PBEsol ΔSCF on r²SCAN+rVV10 geometries gives a surface Rh atom (bonded to 9 Rh, and to N of the adsorbate; 0.1 Å above the adsorbate-free surface's top heavy atom; one of 2 alike) beside the adsorbed product of the step NH2* → NH* + H* (earlier: NH2 is adsorbed alone) on pristine Rh(111) (θ = 1.01 nm⁻²) (remark: the product may have lower forms) a Rh 3d5/2 BE (vs. EF, one-point calibration to experiment) of 307.14 eV and a Rh 3d5/2 binding energy shift relative to the substrate peak of -0.08 eV.